helvine (Be₃Mn₄Si₃O₁₂S) by LDA => orientation-averaged shear modulus G 42.5 GPa, tensile modulus (isotropic) 115 GPa, Poisson's ratio of a randomly oriented polycrystal 0.349, elastic stiffness coefficient c11 168 GPa, elastic stiffness coefficient c12 106 GPa, elastic stiffness coefficient c13 106 GPa